Calculated properties

crystal & space group & system & method & remark & result \\
\hline
(110) V$_5$RhPt$_4$ surface & P4/mmm, #123 & 7.6 Å slab & DFT (r2SCAN) & - & near-Fermi-level density of states (DOS, window half-width ≈ 0.2 eV) 1.228 states/eV per atom \\
(001) SrPdP surface & P2$_1$3, #198 & 12.7 Å slab & DFT (PBEsol) & - & near-Fermi-level density of states (DOS, window half-width ≈ 0.2 eV) 0.405 states/eV per atom \\
(110) B2 ScZn surface & - & 9.3 Å slab & DFT (r2SCAN) & - & near-Fermi-level density of states (DOS, window half-width ≈ 0.2 eV) 1.209 states/eV per atom \\
NbSn$_2$S$_6$ & R-3, #148 & sheet, 1L nanosheet & DFT (PBEsol) & - & near-Fermi-level density of states (DOS, window half-width ≈ 0.2 eV) 0.250 states/eV per atom \\
(110) AgCu$_4$ surface & I4/mmm, #139 & 5.6 Å slab & DFT (PBEsol) & doubtful & near-Fermi-level density of states (DOS, window half-width ≈ 0.2 eV) 0.355 states/eV per atom \\
AlP3 & R-3m & - & hybrid DFT (HSE06) & - & near-Fermi-level density of states (DOS, window half-width ≈ 0.2 eV) 0.025 states/eV per atom \\
(101) Cr$_2$CoB$_2$ surface & P4/mbm, #127 & 6.5 Å slab & HISS & - & near-Fermi-level density of states (DOS, window half-width ≈ 0.2 eV) 0.161 states/eV per atom; spin polarization near the Fermi level 11.21 %; maximum local spin moment 3.501 μ_B \\
Sc$_2$Al$_3$Ge$_2$ & - & (100) film, slab thickness of about 10 Å, indexed in the ordered cell, Al atoms nearest the surface replaced with Ga & DFT (r2SCAN) & - & near-Fermi-level density of states (DOS, window half-width ≈ 0.2 eV) 0.498 states/eV per atom \\